Calculated properties

1. the reaction Ta(CH3)* + H* → Ta* + CH4* on Si-terminated TaSi2(10-12): harmonic transition-state theory on optB88-vdW//rev-vdW-DF2 (remark: the same calculation in rev-vdW-DF2 missed its lab check on barriers; the saddle is only one stage's, and another may be higher; DFT didn't follow the whole path) 200 °C forward rate constant per site at unit coverages, log10(k/s⁻¹) 2.1, 300 °C forward rate constant per site at unit coverages, log10(k/s⁻¹) 4.0, 400 °C forward rate constant per site at unit coverages, log10(k/s⁻¹) 5.3, log10 of the backward rate constant in site⁻¹ s⁻¹ at 300 °C and unit coverages 8.4
2. decomposition of surface-bound SiHCl$_{2}$ to surface-bound SiHCl and chlorine adatom on Mo(321): harmonic transition-state theory on optB88-vdW//rev-vdW-DF2 (remark: the same calculation in rev-vdW-DF2 missed its lab check on barriers) log10 of the forward rate constant in s⁻¹ at 200 °C 12.3, log10 of the forward rate constant in s⁻¹ at 300 °C 12.4, log10 of the forward rate constant in s⁻¹ at 400 °C 12.4, log10 of the backward rate constant in site⁻¹ s⁻¹ at 300 °C and unit coverages 2.5
3. reaction NH$_{3}$* + O* → NH$_{2}$* + OH* on Ru(10-15) precovered with 8.9 O per nm², 1.35 nm² cell: harmonic transition-state theory on RPBE//rev-vdW-DF2 (remark: the layer rearranges into a higher form than its reference, and a lower one may exist; the search may have missed a lower arrangement of the layer) 200 °C forward rate constant per site at unit coverages, log10(k/s⁻¹) 2.4, 300 °C forward rate constant per site at unit coverages, log10(k/s⁻¹) 4.3, 400 °C forward rate constant per site at unit coverages, log10(k/s⁻¹) 5.7, log10 of the backward rate constant in site⁻¹ s⁻¹ at 300 °C and unit coverages -0.7
4. the reaction RuO2* → RuO* + O* on Ru/Si-terminated CsCl-type RuSi(110): harmonic transition-state theory on rev-vdW-DF2 (remark: this method missed its lab check on barriers; the surface itself rearranges; the barrier may be too low, as DFT didn't follow the whole path; the barrier may be far too high, as the path may not begin at the reactant's lowest pose) log10 of the forward rate constant in s⁻¹ at 200 °C -1.5, log10 of the forward rate constant in s⁻¹ at 300 °C 1.1, log10 of the forward rate constant in s⁻¹ at 400 °C 2.9
5. cyclo[CH$_{2}$CH$_{2}$CHCHCH$_{2}$CHCHCH]* → cyclo[CH$_{2}$CHCHCHCH$_{2}$CHCHCH]* + H* on Rh(111): harmonic transition-state theory on RPBE//rev-vdW-DF2 log10 of the forward rate constant in s⁻¹ at 200 °C 8.4, log10 of the forward rate constant in s⁻¹ at 300 °C 9.2, log10 of the forward rate constant in s⁻¹ at 400 °C 9.8, log10 of the backward rate constant in site⁻¹ s⁻¹ at 300 °C and unit coverages 6.1
6. the reaction AlBrCl2* → AlBrCl* + Cl* on Al-terminated Al3Ta(110): harmonic transition-state theory on RPBE//rev-vdW-DF2 log10 of the forward rate constant in s⁻¹ at 200 °C 8.9, log10 of the forward rate constant in s⁻¹ at 300 °C 9.6, log10 of the forward rate constant in s⁻¹ at 400 °C 10.1, log10 of the backward rate constant in site⁻¹ s⁻¹ at 300 °C and unit coverages 12.1, reactive sticking coefficient at 300 °C (log10) 0.0
7. reaction Hf(N(CH3)2)N* + H* → HfN* + HN(CH3)2* on Hf/N-terminated HfN(100): harmonic transition-state theory on RPBE//rev-vdW-DF2 (remark: the program warned about an electronic state; the saddle is only one stage's, and another may be higher; DFT didn't follow the whole path) 200 °C forward rate constant per site at unit coverages, log10(k/s⁻¹) -5.4, 300 °C forward rate constant per site at unit coverages, log10(k/s⁻¹) -2.1, 400 °C forward rate constant per site at unit coverages, log10(k/s⁻¹) 0.3, log10 of the backward rate constant in site⁻¹ s⁻¹ at 300 °C and unit coverages 7.6
8. reaction Ir(EtCp)(cod)* → Ir(cod)* + (EtCp)* on Ir(211), cod: 1,5-cyclooctadiene: harmonic transition-state theory on RPBE//rev-vdW-DF2 log10 of the forward rate constant in s⁻¹ at 200 °C 12.1, log10 of the forward rate constant in s⁻¹ at 300 °C 12.4, log10 of the forward rate constant in s⁻¹ at 400 °C 12.7, log10 of the backward rate constant in site⁻¹ s⁻¹ at 300 °C and unit coverages -11.5, reactive sticking coefficient at 300 °C (log10) -2.2
9. Si$_{3}$H$_{8}$_ads → SiH$_{3}$SiH$_{2}$SiH$_{2}$_ads + H_ads on silicon-terminated NbSi$_{2}$(10-12): harmonic transition-state theory on RPBE//rev-vdW-DF2 (remark: it probably has a faster way to split) log10 of the forward rate constant in s⁻¹ at 200 °C 12.9, log10 of the forward rate constant in s⁻¹ at 300 °C 12.9, log10 of the forward rate constant in s⁻¹ at 400 °C 12.9, log10 of the backward rate constant in site⁻¹ s⁻¹ at 300 °C and unit coverages 6.5, reactive sticking coefficient at 300 °C (log10) -4.6
10. reaction of adsorbed Si$_{3}$H$_{8}$ with adsorbed Cl to form adsorbed SiH$_{3}$SiH$_{2}$SiH$_{2}$ and HCl on silicon-terminated RhSi(011) (MnP-type structure with b < a < c): harmonic transition-state theory on optB88-vdW//rev-vdW-DF2 (remark: the same calculation in rev-vdW-DF2 missed its lab check on barriers; only an estimate, as no saddle converged) 200 °C forward rate constant per site at unit coverages, log10(k/s⁻¹) 2.0, 300 °C forward rate constant per site at unit coverages, log10(k/s⁻¹) 4.2, 400 °C forward rate constant per site at unit coverages, log10(k/s⁻¹) 5.7, log10 of the backward rate constant in site⁻¹ s⁻¹ at 300 °C and unit coverages 5.2
11. NH$_{2}$(ads) → NH(ads) + H(ads) on Si-terminated IrSi(011) (axes b < a < c): harmonic transition-state theory on optB88-vdW//rev-vdW-DF2 (remark: the same calculation in rev-vdW-DF2 missed its lab check on barriers) log10 of the forward rate constant in s⁻¹ at 200 °C -4.6, log10 of the forward rate constant in s⁻¹ at 300 °C -1.7, log10 of the forward rate constant in s⁻¹ at 400 °C 0.3, log10 of the backward rate constant in site⁻¹ s⁻¹ at 300 °C and unit coverages 8.7
12. the reaction CH2N(CH2)NH2* → CH2NCH2* + NH2* on Cu(111): harmonic transition-state theory on optB88-vdW//rev-vdW-DF2 (remark: the same calculation in rev-vdW-DF2 missed its lab check on barriers) log10 of the forward rate constant in s⁻¹ at 200 °C 7.5, log10 of the forward rate constant in s⁻¹ at 300 °C 8.7, log10 of the forward rate constant in s⁻¹ at 400 °C 9.6, log10 of the backward rate constant in site⁻¹ s⁻¹ at 300 °C and unit coverages 0.1
13. the reaction NH2* → NH* + H* on Al/Sc-terminated Al3Sc(111): harmonic transition-state theory on rev-vdW-DF2 (remark: this method missed its lab check on barriers) log10 of the forward rate constant in s⁻¹ at 200 °C 4.5, log10 of the forward rate constant in s⁻¹ at 300 °C 6.0, log10 of the forward rate constant in s⁻¹ at 400 °C 7.1, log10 of the backward rate constant in site⁻¹ s⁻¹ at 300 °C and unit coverages -0.2
14. reaction Ni(Me-amd)2* + H* → Ni(Me-amd)* + HMe-amd* on Ni/Si-terminated NiSi(111), HMe-amd: N,N'-dimethylacetamidine, Me-amd: N,N'-dimethylacetamidinate: harmonic transition-state theory on r2SCAN+rVV10//rev-vdW-DF2 (remark: the same calculation in rev-vdW-DF2 missed its lab check on barriers) 200 °C forward rate constant per site at unit coverages, log10(k/s⁻¹) -5.8, 300 °C forward rate constant per site at unit coverages, log10(k/s⁻¹) -2.3, 400 °C forward rate constant per site at unit coverages, log10(k/s⁻¹) 0.1, log10 of the backward rate constant in site⁻¹ s⁻¹ at 300 °C and unit coverages -9.7
15. reaction AlCpI2* → AlI2* + (Cp)* on Al-terminated Al3Ti(110): harmonic transition-state theory on RPBE//rev-vdW-DF2 log10 of the forward rate constant in s⁻¹ at 200 °C 8.2, log10 of the forward rate constant in s⁻¹ at 300 °C 9.0, log10 of the forward rate constant in s⁻¹ at 400 °C 9.6, log10 of the backward rate constant in site⁻¹ s⁻¹ at 300 °C and unit coverages 7.6, reactive sticking coefficient at 300 °C (log10) -0.6
16. reaction CH* → C* + H* on Si-terminated tetragonal WSi2(112): harmonic transition-state theory on RPBE//rev-vdW-DF2 (remark: the surface itself rearranges) log10 of the forward rate constant in s⁻¹ at 200 °C -5.7, log10 of the forward rate constant in s⁻¹ at 300 °C -2.3, log10 of the forward rate constant in s⁻¹ at 400 °C 0.0, log10 of the backward rate constant in site⁻¹ s⁻¹ at 300 °C and unit coverages 3.9
17. the reaction N2H4* → NH2NH* + H* on N-terminated ε-TaN(10-11): harmonic transition-state theory on rev-vdW-DF2 (remark: this method missed its lab check on barriers) log10 of the forward rate constant in s⁻¹ at 200 °C 9.5, log10 of the forward rate constant in s⁻¹ at 300 °C 10.1, log10 of the forward rate constant in s⁻¹ at 400 °C 10.6, log10 of the backward rate constant in site⁻¹ s⁻¹ at 300 °C and unit coverages -3.6, reactive sticking coefficient at 300 °C (log10) 0.0
18. Mo((CH$_{3}$)$_{3}$CNH)(NH)* dissociation to Mo(NH)* + (CH$_{3}$)$_{3}$CNH* on β-Mo$_{2}$N(001) (Mo/N-terminated): harmonic transition-state theory on RPBE//rev-vdW-DF2 (remark: no saddle was found on the path) log10 of the forward rate constant in s⁻¹ at 200 °C 0.1, log10 of the forward rate constant in s⁻¹ at 300 °C 2.5, log10 of the forward rate constant in s⁻¹ at 400 °C 4.2
19. dissociation of adsorbed CH$_{3}$Cl into adsorbed CH$_{3}$ and an adsorbed Cl atom on Ni-terminated δ-Ni$_{2}$Si(100) (axes b < a < c): harmonic transition-state theory on optB88-vdW//rev-vdW-DF2 (remark: the same calculation in rev-vdW-DF2 missed its lab check on barriers) log10 of the forward rate constant in s⁻¹ at 200 °C 5.2, log10 of the forward rate constant in s⁻¹ at 300 °C 6.4, log10 of the forward rate constant in s⁻¹ at 400 °C 7.3, log10 of the backward rate constant in site⁻¹ s⁻¹ at 300 °C and unit coverages -1.8, reactive sticking coefficient at 300 °C (log10) -2.1
20. reaction AlH(CH3)2Cl* + RuCl3* → Al(CH3)2Cl* + RuHCl3* on the Al-terminated RuAl(100) surface: harmonic transition-state theory on r2SCAN+rVV10//rev-vdW-DF2 (remark: the same calculation in rev-vdW-DF2 missed its lab check on barriers; a bond is so stretched that an adsorbate may be little more than its pieces; the barrier may be far too high, as the path may not begin at the reactant's lowest pose) 200 °C forward rate constant per site at unit coverages, log10(k/s⁻¹) 5.3, 300 °C forward rate constant per site at unit coverages, log10(k/s⁻¹) 6.4, 400 °C forward rate constant per site at unit coverages, log10(k/s⁻¹) 7.1
21. Ti(CH$_{3}$)(NH$_{3}$)Cl$_{3}$* fragmentation step giving Ti(CH$_{3}$)Cl$_{3}$* + NH$_{3}$* on a TiN(100) slab with an N/Ti mixed termination: harmonic transition-state theory on r2SCAN+rVV10//rev-vdW-DF2 (remark: the same calculation in rev-vdW-DF2 missed its lab check on barriers; only an estimate, as no saddle converged) log10 of the forward rate constant in s⁻¹ at 200 °C 6.3, log10 of the forward rate constant in s⁻¹ at 300 °C 7.8, log10 of the forward rate constant in s⁻¹ at 400 °C 8.8
22. *SiBr$_{3}$N(CH$_{3}$)$_{2}$ → *N(CH$_{3}$)$_{2}$ + *SiBr$_{3}$ on the Si-terminated (112) facet of tetragonal-phase MoSi$_{2}$: harmonic transition-state theory on optB88-vdW//rev-vdW-DF2 (remark: the same calculation in rev-vdW-DF2 missed its lab check on barriers; only an estimate, as no saddle converged) log10 of the forward rate constant in s⁻¹ at 200 °C 5.1, log10 of the forward rate constant in s⁻¹ at 300 °C 6.6, log10 of the forward rate constant in s⁻¹ at 400 °C 7.7, log10 of the backward rate constant in site⁻¹ s⁻¹ at 300 °C and unit coverages -4.1, reactive sticking coefficient at 300 °C (log10) -3.1
23. surface reaction WOCl$_{4}$(ads) + H(ads) → WOCl$_{3}$(ads) + HCl(ads) on W(110): harmonic transition-state theory on r2SCAN+rVV10//rev-vdW-DF2 (remark: the same calculation in rev-vdW-DF2 missed its lab check on barriers; the barrier may be far too high, as the path may not begin at the reactant's lowest pose; only an estimate, as no saddle converged) 200 °C forward rate constant per site at unit coverages, log10(k/s⁻¹) -8.6, 300 °C forward rate constant per site at unit coverages, log10(k/s⁻¹) -4.5, 400 °C forward rate constant per site at unit coverages, log10(k/s⁻¹) -1.5, log10 of the backward rate constant in site⁻¹ s⁻¹ at 300 °C and unit coverages 6.0
24. Br transfer from adsorbed SiBrCl$_{2}$ to the Si/Ti-terminated C54-TiSi$_{2}$(131) surface (unit cell with a < b < c) to give SiCl$_{2}$* and Br*: harmonic transition-state theory on optB88-vdW//rev-vdW-DF2 (remark: the same calculation in rev-vdW-DF2 missed its lab check on barriers) log10 of the forward rate constant in s⁻¹ at 200 °C 12.5, log10 of the forward rate constant in s⁻¹ at 300 °C 12.5, log10 of the forward rate constant in s⁻¹ at 400 °C 12.5, log10 of the backward rate constant in site⁻¹ s⁻¹ at 300 °C and unit coverages 3.1
25. reaction Cu(acac)2* → Cu(acac)* + acac* on Al-terminated θ-CuAl2(001) precovered with 5.5 CH3 per nm², 1.83 nm² cell, acac: acetylacetonate: harmonic transition-state theory on rev-vdW-DF2 (remark: this method missed its lab check on clean surfaces' barriers; a bond is so stretched that an adsorbate may be little more than its pieces; the layer rearranges into a higher form than its reference, and a lower one may exist; the saddle has no imaginary mode on a rigid slab; the surface itself rearranges; may be too fast, as any rise to the separated fragments isn't counted) log10 of the forward rate constant in s⁻¹ at 200 °C 7.3, log10 of the forward rate constant in s⁻¹ at 300 °C 8.3, log10 of the forward rate constant in s⁻¹ at 400 °C 9.0